Calculated properties

amorphous Si53Ti20Ba15La12 oxide / DFT-r2SCAN (remark: a learned potential made the glass) / εs: 10.1
amorphous Si₀.₅B₀.₂₂Na₀.₁₈Al₀.₁O₁.₅₇ / r2SCAN+rVV10 (remark: a learned potential made the glass) / density (d): 2.207 g/cm^3 / Young's modulus: 47.9 GPa / mean coordination of the cations: 4.03 / average bond length d_avg: 1.794 angstrom / energy of formation from the elements: -2.82 eV per atom
amorphous Si₀.₈₅Al₀.₁Mg₀.₀₅O₁.₉ / DFT-r2SCAN (remark: a learned potential made the glass) / form. energy: -2.92 eV per atom
amorphous Sn₀.₅₅In₀.₄₅O₁.₇₈ / DFT-r2SCAN (remark: a learned potential made the glass) / εs: 15.3
amorphous Si–C (28 at.% Si and 72 at.% C, ρ = 2.599 g/cm³) / r2SCAN+rVV10 (remark: a learned potential made the glass) / Young's modulus: 245 GPa / mean coordination number (MCN): 3.53 / average bond length d_avg: 1.745 angstrom / energy of formation from the elements: 0.520 eV per atom / calculated pressure: -0.93 GPa
amorphous B₀.₄₂Zn₀.₄Si₀.₁₈O₁.₃₉ / r2SCAN+rVV10 (remark: a learned potential made the glass) / density (d): 3.475 g/cm^3 / Young's modulus: 75.0 GPa / mean coordination of the cations: 3.84 / average bond length d_avg: 1.713 angstrom / energy of formation from the elements: -2.31 eV per atom
amorphous As25Sb5Te45Se25 / r2SCAN+rVV10 (remark: a learned potential made the glass) / density (d): 5.185 g/cm^3 / Young's modulus: 17.0 GPa / mean coordination number (MCN): 2.37 / average bond length d_avg: 2.623 angstrom / energy of formation from the elements: 0.0463 eV per atom
amorphous Zn₀.₇₇Ge₀.₁₃W₀.₁O₁.₃₃ / DFT-r2SCAN (remark: a learned potential made the glass) / εs: 12.6
amorphous Ge₀.₃₅Sb₀.₁₅Te₀.₅ / DFT-r2SCAN (remark: a learned potential made the glass) / εs: 35.8
amorphous La₀.₅Ta₀.₂₆Nb₀.₂₄O₂ / r2SCAN+rVV10 (remark: a learned potential made the glass) / density (d): 6.456 g/cm^3 / Young's modulus: 81.2 GPa / mean coordination of the cations: 6.62 / average bond length d_avg: 2.273 angstrom / energy of formation from the elements: -3.41 eV per atom
amorphous Si90B5Zr5 oxide / r2SCAN+rVV10 (remark: a learned potential made the glass) / density (d): 2.330 g/cm^3 / Young's modulus: 64.0 GPa / mean coordination of the cations: 3.98 / average bond length d_avg: 1.630 angstrom / energy of formation from the elements: -2.98 eV per atom
amorphous Zn₀.₄₈Ge₀.₂₄W₀.₂In₀.₀₈O₁.₆₈ / DFT-r2SCAN (remark: a learned potential made the glass) / εs: 11.5
amorphous Sb50Ga13Si7S30 / r2SCAN with HSE06's shift (remark: a learned potential made the glass) / RI at 1550 nm: 4.566
amorphous Ge₀.₁₄As₀.₂Se₀.₆₆ / r2SCAN with HSE06's shift (remark: a learned potential made the glass; this method failed a lab check: Tauc gap, between like materials) / theoretical Tauc optical gap: 1.63 eV
amorphous Sb23Ge17Se40S20 / r2SCAN+rVV10 (remark: a learned potential made the glass) / density (d): 4.439 g/cm^3 / Young's modulus: 19.3 GPa / mean coordination number (MCN): 2.63 / average bond length d_avg: 2.485 angstrom / energy of formation from the elements: -0.197 eV per atom
amorphous Ge₀.₂₇Sb₀.₁₅Te₀.₂₉Se₀.₂₉ / r2SCAN with HSE06's shift (remark: a learned potential made the glass; this method failed a lab check: Tauc gap, between like materials) / theoretical Tauc optical gap: 0.924 eV
amorphous Ge₀.₃Te₀.₃₆Se₀.₃₄ / r2SCAN+rVV10 (remark: a learned potential made the glass) / density (d): 4.840 g/cm^3 / Young's modulus: 18.7 GPa / mean coordination number (MCN): 2.63 / average bond length d_avg: 2.525 angstrom / energy of formation from the elements: -0.0652 eV per atom
amorphous La₀.₅Pb₀.₃₇Hf₀.₁₃O₁.₃₈ / DFT-r2SCAN (remark: a learned potential made the glass) / εs: 22.8
amorphous Ag₀.₁As₀.₁₇S₀.₇₃ / r2SCAN with HSE06's shift (remark: a learned potential made the glass) / RI at 1550 nm: 2.538
amorphous Sb56Si13S31 / r2SCAN+rVV10 (remark: a learned potential made the glass) / density (d): 4.510 g/cm^3 / Young's modulus: 25.0 GPa / mean coordination number (MCN): 2.87 / average bond length d_avg: 2.603 angstrom / energy of formation from the elements: -0.183 eV per atom
amorphous Si67B17Al16 oxynitride with 46% N / r2SCAN with HSE06's shift (remark: a learned potential made the glass) / theoretical Tauc optical gap: 5.36 eV / RI at 633 nm: 1.762
amorphous Si₀.₅₂Al₀.₂₉Y₀.₁₉O₁.₇₆ / DFT-r2SCAN (remark: a learned potential made the glass) / εs: 7.78
amorphous Si₀.₆₇La₀.₁₉Al₀.₁₄O₁.₈₃₅ / r2SCAN+rVV10 (remark: a learned potential made the glass) / density (d): 3.214 g/cm^3 / Young's modulus: 71.7 GPa / mean coordination of the cations: 4.56 / average bond length d_avg: 1.904 angstrom / energy of formation from the elements: -3.17 eV per atom
amorphous Zn₀.₆₈Ge₀.₂₆In₀.₀₆O₁.₂₉ / DFT-r2SCAN (remark: a learned potential made the glass) / εs: 11.6
amorphous hafnium lutetium silicon oxynitride (Lu/(Hf+Lu+Si) = 0.09, Si/(Hf+Lu+Si) = 0.06, N/(N+O) = 0.5) / DFT-r2SCAN (remark: a learned potential made the glass) / εs: 24.0
amorphous Ti50La29Hf21 oxide / r2SCAN with HSE06's shift (remark: a learned potential made the glass) / theoretical Tauc optical gap: 4.36 eV / RI at 633 nm: 2.220
amorphous silicon oxynitride (N/(N+O) = 0.71) / r2SCAN+rVV10 (remark: a learned potential made the glass) / density (d): 2.896 g/cm^3 / Young's modulus: 201 GPa / mean coordination of the cations: 4.01 / average bond length d_avg: 1.717 angstrom / energy of formation from the elements: -1.52 eV per atom
amorphous Sb42As19Se39 / r2SCAN+rVV10 (remark: a learned potential made the glass) / density (d): 5.368 g/cm^3 / Young's modulus: 24.5 GPa / mean coordination number (MCN): 2.70 / average bond length d_avg: 2.661 angstrom / energy of formation from the elements: -0.0615 eV per atom
amorphous Si₀.₅₃Mg₀.₃Al₀.₁₇O₁.₆₁₅ / r2SCAN+rVV10 (remark: a learned potential made the glass) / density (d): 2.669 g/cm^3 / Young's modulus: 88.4 GPa / mean coordination of the cations: 4.26 / average bond length d_avg: 1.785 angstrom / energy of formation from the elements: -3.01 eV per atom
amorphous Si–C–N (49 at.% Si, 33 at.% C and 18 at.% N, ρ = 2.359 g/cm³) / r2SCAN+rVV10 (remark: a learned potential made the glass) / Young's modulus: 179 GPa / average bond length d_avg: 1.894 angstrom / energy of formation from the elements: -0.0464 eV per atom / calculated pressure: -9.3 GPa
amorphous Si68B22Mg10 oxynitride with 67% N / r2SCAN+rVV10 (remark: a learned potential made the glass) / density (d): 2.731 g/cm^3 / Young's modulus: 172 GPa / mean coordination of the cations: 3.84 / average bond length d_avg: 1.717 angstrom / energy of formation from the elements: -1.57 eV per atom
amorphous Si₀.₄₃N₀.₄O₀.₀₇H₀.₁ (ρ = 2.879 g/cm³) / DFT-r2SCAN (remark: a learned potential made the glass) / εs: 9.27